First-principles data

rigid-ion Morse (force field) predicts that BaSrSnTiO₆ (Pmmm, no. 47) has a G_Hill of 90.89 GPa, a polycrystalline Young's modulus (Hill) of 229.2 GPa and a maximum zone-centre vibrational frequency of the computational cell of 751.4 cm-1.
PET-OMAD-S (machine-learned potential) predicts that SiSn(110) (F4̄3m, no. 216) (12.7 Å film, hydrogen-capped) has a surface energy γ relative to the bulk crystal and gas-phase H₂ of 0.305 J/m2.
DFT-r2SCAN gives a (100) slab of CaRuO₃ (calcium ruthenium trioxide) (Pnma, no. 62) (8.3 Å film) a density of states N(E) averaged over approximately EF ± 0.2 eV of 0.201 states/eV per atom, a spin polarization near EF of -99.41 % and a maximum atom-resolved spin moment of 1.052 Bohr magnetons.
DFT-PBEsol gives InGaNAs (P3m1) a unit-cell edge length a of 3.746 Å, a unit-cell edge length c of 6.188 Å, a density ρ of 6.037 g/cc, an average nearest-neighbor distance ⟨dNN⟩ of 2.131 Å and a shortest interatomic distance of 1.948 Å.
Experiment gives SnS2 (P-3m1) an electron affinity of 4.16 eV (single crystal, 300 K, slight surface contamination, possible band bending, XPS and IPES). revPBE+D3(BJ) gives a two-dimensional crystal of 4H-tin disulfide (P6₃mc, no. 186) (3 layers) (remark: doubtful) an electron affinity χ of 5.55 eV.
DFT-PBEsol predicts that Fe₄CoNi₃ (Cmmm, no. 65) has a bulk modulus B0 of 199 GPa.
DFT-PBE predicts that a two-dimensional crystal of Bi₂Sb₂SeS₃Te₂ (remark: doubtful) has an electron affinity χ of 4.78 eV.
DFT-PBEsol gives mohite (dicopper tin trisulfide) a shortest interatomic distance of 2.262 Å.
DFT-PBEsol predicts that zinc at the aluminum position (Zn_Al) in InAlP₂ (P3m1, no. 156) (25% Zn) has a unit-cell edge length a of 3.971 Å, a unit-cell edge length c of 6.596 Å, an average nearest-neighbor distance at the 4-coordinate dopant site of 2.372 Å and a change in cell volume per atom of -0.909 %.
DFT-r2SCAN predicts that SrCaTi₂O₆ (I4̄2m, no. 121) has an average volume per atom of 11.5 Å3/atom.
DFT-r2SCAN gives copper at the calcium position (Cu_Ca) in CaMgF₄ (I4₁md, no. 109) (1 in 4) a net spin magnetic moment per cell of 1 Bohr magnetons and a maximum atom-resolved spin moment of 0.794 Bohr magnetons.
DFT-PBEsol predicts that a neutral arsenic vacancy defect (Vac_As) (7-fold site) in Ca₃In₂As₄ (Pnnm, no. 58) (36-atom cell) (remark: doubtful) has a net spin magnetic moment per cell of 0.334 Bohr magnetons and a maximum atom-resolved spin moment of 0.035 Bohr magnetons.
PBE+D3(BJ) predicts that a sheet of WMo2S3Se3 (Cm) (1 layer) (remark: doubtful) has an IP of 5.61 eV.
PET-MAD-S 1.6 (machine-learned potential) predicts that Hf₃TiO₈ (I4̄2m, no. 121) has an average volume per atom of 10.9 Å3/atom.
PET-OMat-S (machine-learned potential) predicts that the (110) surface of rock-salt PbTe (Fm-3m) (6.9 Å film) has a surface energy per unit area of 0.42 J/m2.
DFT-PBEsol predicts that oxygen at the nitrogen position (O_N) in TaMoN₂ (P3̄m1, no. 164) (1 in 18) has a density of states N(E) averaged over approximately EF ± 0.4 eV of 0.397 states/eV per atom.